{"formula": "bare AlN (10-10) substrate", "case": "surface N atom (bonded to 3 Al, and to Al of the adsorbate; level with the adsorbate-free surface's top heavy atom) beside reacted AlMe2(OiPr) (split into C4H10AlO (on Al and N) and CH3 (on Al)), coverage 0.59 per nm²", "xc": "r²SCAN+rVV10", "remark": "other products may be lower", "shortest N–Al bond [Å]": 1.87, "length of the longest nitrogen–aluminum bond [Å]": 1.92, "N(surface)-Al(adsorbate) bond distance [Å]": 1.89}